rutile SnO₂, Ir_Sn center, charge +1, spin 1, about D2h symmetry, nucleus: Sn with 6 O at 2.05 to 2.15 Å, 3.73 Å from the atom with the most spin, mean of 4 alike by DD-PBE0 on HSE06 geometries → site spin magnetisation (Voronoi-cell integration) 0.002 electrons
α-cristobalite SiO2(101) with 4.9 single silanols per nm², band of the symmetric C-H stretch of CH3 bonded to Si (3 modes per cell) at the reacting site before the step O-SiMe3* + SiH2(NEt2)2 → O-SiH2(NEt2)* + SiMe3(NEt2) (earlier: SiMe3(NMe2) binds at O-H and loses NMe2 as HNMe2), 1.6 nm² cell by PBEsol (remark: not checked against measurements; rough, from few k-points) → total in-plane IR intensity per cell (both components added) 6.8 km/mol
amorphous indium gallium zinc oxide with an atomic ratio of In:Ga:Zn = 1:4:1, O atom (bonded to 1 In and 2 Ga; to 1 In and 3 Ga without the defect; 3.07 Å from the defect) at an O vacancy holding one H (charge -1; as H on metal; the missing O was bonded to 1 In, 1 Ga and 1 Zn; nearest metals Ga at 1.7 Å, In at 2.0 Å, Zn at 2.2 Å, Ga at 3.2 Å and Ga at 3.7 Å) by LAK on r2SCAN geometries (remark: such values missed their lab check; a learned potential made the glass; metals trap two of the electrons, and in HSE06 such forms are almost never as stable as charge +1) → nuclear quadrupole coupling constant C_Q of ¹⁷O 4.05 MHz
HfO₂ + 6.25 at.% Y + 6.25 at.% Ta (cation basis), orthorhombic Pbca, antipolar, epitaxial constraint: polar phase (001), biaxial strain -2%, orientation of lowest energy for this phase, 1 SQS, Hf₂₈Y₂Ta₂O₆₄ by r2SCAN+rVV10 (remark: not checked against measurements) → minimum pseudocubic lattice parameter 4.929 Å, intermediate edge length of the pseudocubic cell 5.134 Å, largest of the three pseudocubic cell lengths 5.231 Å
amorphous indium gallium zinc oxide with an atomic ratio of In:Ga:Zn = 2:1:2, O atom (bonded to 1 In, 1 Ga and 1 Zn at 1.86 to 2.08 Å), sample 5, generated by quenching, no defect introduced by r2SCAN (remark: such values missed their lab check; a learned potential made the glass) → nuclear quadrupole coupling constant C_Q of ¹⁷O 5.83 MHz, EFG asymmetry parameter η 0.46
third transition state in the aqueous cleavage of the Si-O bond of SiF3-OGa(OH)2(H2O) (a cluster model of a silicate of Ga) by HF, 3 further explicit waters, etchant at 1 mol/L, associative path; at this point: Si-O forms by B3LYP-D4/C-PCM → r(Si–O_leaving) 1.730 Å, magnitude of the imaginary wavenumber 77 cm⁻¹, length of the partially formed Si-O bond 2.963 Å, ∠(forming bond, bond to LG) 72 deg
hydroxylated α-Al2O3(0001), with 15.3 bridging OH per nm², band of the Al-O stretch of OH bonded to two Al and Ru (one mode per cell) at the reacting site after the step Ru(chd)(CO)3 → Ru(chd)(CO)2* + CO (chd = 1,3-cyclohexadiene), 1.4 nm² cell by PBEsol (remark: such values missed their lab check in r2SCAN+rVV10; the product may have lower forms; less sure, as it couples to atoms that were held) → harmonic frequency 572 cm⁻¹
alpha-GaN, Sc_Ga–Fe_Ga, charge 0, spin 5/2, about C1 symmetry, nucleus: Sc with 4 N at 2.05 to 2.07 Å, part of the defect, 3.21 Å from the atom with the most spin by HSE06 (remark: not checked against measurements) → C_Q(⁴⁵Sc) -5.37 MHz, EFG asymmetry parameter η 0.19
amorphous indium gallium zinc oxide with an atomic ratio of In:Ga:Zn = 4:1:1, O atom (neighbours Ga at 1.95 Å (which has 5 O), In at 2.14 Å (5 O), In at 2.16 Å (6 O), In at 2.20 Å (6 O)), sample 5, generated by quenching, no defect introduced by LAK ΔSCF on r2SCAN geometries (remark: not checked against measurements; a learned potential made the glass) → O 1s chemical shift in binding energy, referenced to the average of all O sites in the defect-free film 0.07 eV
amorphous ternary oxide containing gallium and zinc in a mole ratio of 2 to 1, Ga atom (bonded to 4 O; 3.57 Å from the defect) at interstitial H (charge -1; as H on metal; nearest metals Ga at 1.6 Å, Ga at 3.3 Å, Ga at 3.4 Å, Ga at 3.5 Å and Ga at 3.5 Å) by HSE06 on r2SCAN geometries (remark: such values missed their lab check; a learned potential made the glass; usually not the lowest form at this charge; the sign means little, as η is near 1) → NQCC C_Q for Ga-71 15.2 MHz
[Ca(C₁₀H₁₂N₂O₈)(H₂O)₂]²⁻ dianion in the aqueous phase, dodecahedral, singlet, ligand bound by 2 amine N and 4 carboxyl O; ligand, in any protonation state: ethylenediaminetetraacetate by B3LYP-D4/C-PCM with no outer waters → min. Ca–O bond length (ligand carboxyl O) 2.358 Å, longest bond distance between Ca and a carboxyl O of the ligand 2.396 Å, Ca-N(amino) bond length 2.626 Å, length of the shortest Ca–OH₂ bond 2.505 Å, longest Ca–OH2 bond length 2.565 Å
amorphous Ga-Zn oxide (Ga:Zn = 1:2), Ga atom (bonded to 5 O; 3.55 Å from the defect) at an O vacancy holding one H (charge -1; as H on metal; the missing O was bonded to 1 Ga and 2 Zn; nearest metals Zn at 1.3 Å, Zn at 2.0 Å, Ga at 2.7 Å, Ga at 3.2 Å and Ga at 3.4 Å) by r2SCAN (remark: not checked against measurements; a learned potential made the glass; metals trap two of the electrons, and in HSE06 such forms are almost never as stable as charge +1; without the cell's charged background, about 0.2 eV higher per unit of positive charge; with the core hole its sign may differ) → initial-state Ga 1s binding energy relative to the average for gallium in the defect-free film -0.16 eV, change in the atom's initial-state Ga 1s binding energy on introducing the defect -0.14 eV
wurtzite AlN [P6₃mc, No. 186], Zn_Al–Y_Al, charge +1, spin 1, about C1 symmetry, nucleus: Y with 5 N at 2.14 to 2.86 Å, part of the defect, 2.18 Å from the atom with the most spin by r2SCAN on HSE06 geometries (remark: the isotropic part lacks core polarization) → ⁸⁹Y isotropic hyperfine coupling constant -7.56 MHz, axial component b of the ⁸⁹Y hyperfine tensor (where A∥ = a + 2b) -5.30 MHz
Ru [P6₃/mmc, No. 194], (0001) cleavage through a layer of substitutional W on Ru sites, Γ_W = 3.95 nm⁻² (1 per 4 primitive 2D cells), cell charge q = 0, cleavage between atomic planes spaced by 2.13 Å, pre-cleavage state with W in the host by r2SCAN → W Bader charge 0.92 e, minimum W-Ru distance 2.667 Å, elongation along the sheet normal 0.00 Å
splitting of the silicon model compound Si(OH)₃-SiH(SiH₃)₂ at the Si-Si bond by HF in water, 1 M etchant, 3 more waters treated explicitly, associative channel by B3LYP-D4/C-PCM (remark: this method missed its lab check) → Gibbs free energy at 25 °C of the upper point relative to the lower point (points taken from the ωB97M-V barrier) 82.9 kJ/mol
gaseous LaCl2(thf), name: dichloro(tetrahydrofuran)lanthanum by ωB97M-V//ωB97X-D3(BJ) (remark: not checked against measurements) → EA_ad (anion is a loosely bound fragment complex) 0.45 eV
MoC [P6̄m2, No. 187], Hf_Mo center by RPBE on r2SCAN geometries (remark: not checked against measurements) → heat of solution of hafnium (references: bulk Hf and bulk Mo) 0.61 eV
I atom transfer from adsorbed MoI₂ to the Si-terminated Mo₅Si₃(110) surface, leaving MoI* by rev-vdW-DF2 (remark: the barrier may be too low, as DFT didn't follow the whole path) → length of the breaking Mo-I bond in the transition state 4.02 Å, TS imaginary mode frequency with a frozen slab (absolute value) 25 cm⁻¹, Q_ads^TS (Bader, net) -0.54 e, ΔZPE‡ (forward) -0.01 eV
A-type La₂O₃, Zr_La–Al_La, charge +1, C1 but nearly Cs symmetry, local vibrational mode: the 3rd highest of 4 found about its light atoms by PBEsol at r2SCAN's lattice (remark: its lab check passed, but had no case like this) → harmonic vibrational frequency 623 cm⁻¹
substrate-free alpha-Ga₂O₃ film (R3̄c corundum) with (101̄0) orientation and 10 layers of cations, planes indexed using lattice constants 5.0, 5.0, 13.4 Å, after adsorption of 7 H₂O on each face of the 67 Å² cell by r2SCAN+rVV10 (remark: this method missed its lab check) → surface formation energy (mean of both faces, relative to the crystal and free H2O at 0 K) -0.48 J m-2, average adsorption energy E_ads per H₂O molecule, referenced to the clean slab (negative if favourable) -1.504 eV
amorphous ternary oxide containing indium and gallium in a mole ratio of 2 to 1, O atom (bonded to 1 In and 2 Ga; 3.03 Å from the defect) at an O vacancy (charge +2; the missing O was bonded to 2 In and 1 Ga; nearest metals Ga at 2.0 Å, In at 2.3 Å, In at 2.6 Å, Ga at 2.9 Å and Ga at 3.7 Å) by r2SCAN (remark: not checked against measurements; a learned potential made the glass; without the cell's charged background, about 0.2 eV higher per unit of positive charge; with the core hole its sign may differ) → initial-state O 1s binding energy relative to the average for oxygen in the defect-free film 0.54 eV, change in the atom's initial-state O 1s binding energy on introducing the defect 0.13 eV
all-amorphous HfO₂-on-InGaZn₄O₇ stack, O atom (bonded to 3 Hf at 2.00 to 2.77 Å and 1 Zn at 2.07 Å; 2.3 Å from the defect's centre; 3.6 Å into the amorphous HfO2 from the interface) at an O vacancy (charge 0; 3.1 Å into the amorphous HfO2 from the interface) in a stack by HSE06 ΔSCF (remark: atoms' shifts narrowly missed their lab check; one small model of the interface; includes a wider rearrangement of the stack) → O 1s core-level shift relative to the same atom in the defect-free structure -0.46 eV
amorphous ternary oxide containing indium and gallium in a mole ratio of 3 to 1, In atom (bonded to 5 O; 2.74 Å from the defect) at an O vacancy holding one H (charge +1; as H on metal; the missing O was bonded to 3 In and 1 Ga; nearest metals In at 2.0 Å, In at 2.4 Å, Ga at 2.5 Å, In at 2.6 Å and In at 2.8 Å) by LAK on r2SCAN geometries (remark: such values missed their lab check, which had only other elements; a learned potential made the glass; includes a lasting rearrangement of the glass; the sign means little, as η is near 1) → ¹¹⁵In quadrupolar coupling constant C_Q 151 MHz
Ge–Sn oxidation by H₂O₂(aq) in GeSn modeled as the GeF₃-SnH₃ cluster, microsolvated by 3 additional H2O, c(etchant) = 1 mol/L, oxidation in multiple steps by ωB97M-V/C-PCM//B3LYP-D4 (remark: this method missed its lab check; no saddle was found, so a constrained structure stands in for it) → ΔG of TS1 for Ge-O bond formation at 25 °C with respect to the separate reactants 32.7 kJ/mol
diamond-cubic Ge [Fd3̄m, No. 227], In_Ge–Ga_Ge, total magnetic moment 0 μB for q = 0 and 1 μB for q = -1 by HSE06 (remark: the pair isn't bound at some charges; such values missed their lab check) → effective phonon frequency ħΩ for charge state 0 in the 0/-1 configuration coordinate diagram 13 meV, E(q = -1, R_eq of q = 0) − E(q = -1, R_eq of q = -1) 0.16 eV, mean number of phonons emitted (Huang–Rhys factor) on relaxing in charge state -1 from the charge 0 geometry 8.5, effective phonon frequency ħΩ for charge state -1 in the 0/-1 configuration coordinate diagram 19 meV, luminescence band width at 0 K for capture of an electron by the defect with charge 0 0.13 eV
WC [P6̄m2, No. 187], oxygen hopping between interstitial positions, direction of maximum diffusivity, only weakly anisotropic, in 1 bar H₂O + 1 bar H₂, extrapolated from the dilute limit ignoring compound formation by PBEsol + harmonic transition-state theory on rescaled r2SCAN geometries and vibrations (remark: not checked against measurements; a lower path may have been missed) → base-10 logarithm of the permeability in atoms per meter per second at 100 °C -78.6, base-10 logarithm of the permeability in atoms per meter per second at 400 °C -34.3, base-10 logarithm of the permeability in atoms per meter per second at 800 °C -13.7
Si on C's site near the interface of nitrided SiO2 on the polar faces of 4H-SiC, 5.8 Å into the 4H-SiC from interface 2, the C face, (000-1), of 4H-SiC against nitrided SiO2, at a site bonded to 4 Si, Fermi level at the VBM of 4H-SiC, against Si and graphite by HISS (remark: one site in one model; not checked against measurements) → formation energy of the defect with charge q = +2 4.29 eV, formation energy of the defect with charge q = +1 4.06 eV, formation energy of the defect with charge q = 0 4.53 eV
an O vacancy with added N near the interface of amorphous SiO2 on β-Ga2O3(-201), 1.0 Å into the β-Ga2O3 from interface 1 by HSE06 (remark: one site in one model; shallow levels aren't counted; the passivant doesn't stay bonded at the defect; includes a wider rearrangement of the stack; a more oxidized form may be more stable) → equilibrium charge state for E_F at E_V of β-Ga₂O₃ 5 e, stable charge state at E_F = CBM of β-Ga₂O₃ -1 e
B-Nb2O5 [C2/c], vanadium (V, which isn't a vacancy) on Nb's site by HSE06 (remark: a further charge may be stable; this method missed its lab check) → lowest stable defect charge state -2 e
La-substituted R3m InGaZnO₄ (Ga-site fraction 6.25%, dopant density 7.7×10²⁰ cm⁻³), crystalline, separate Ga and Zn layers, periodic dopants (q = 0), undoped r2SCAN cell, w/o SOC by r2SCAN (remark: not checked against measurements) → electron–dopant scattering potential (rms matrix element × cell volume) for states 0.60 Å⁻¹ apart and 1.09 eV from the band edge 45 eV Å³
gas-phase reaction Rh(iPr-amd)(CO)2 + NH3 → Rh(NH2)(CO)2 + HiPr-amd, iPr-amd: N,N'-diisopropylacetamidinato by transition-state theory on CCSD(T)//PBE0-D3(BJ) (remark: not checked against measurements; the saddle lies below the separated products; the barrier from the reactants' complex may be much higher) → log10 of the pseudo-first-order rate constant in s⁻¹ at 100 Pa of co-reactant and 400 °C -2.0
interstitial H in amorphous In-Ga-Mg oxide (In:Ga:Mg = 1:1:1), 154-atom sample no. 2 by HSE06 (relaxed in HSE06) (remark: a learned potential made the glass; not checked against measurements; the RPA puts such levels lower in energy) → position of the (+1/-1) defect level below the bottom of the conduction band (energetically most favourable site for each charge, hydride centres only at -1) -0.46 eV, (+1/-1) charge transition level below the conduction band minimum, between the most stable site of each charge state -0.12 eV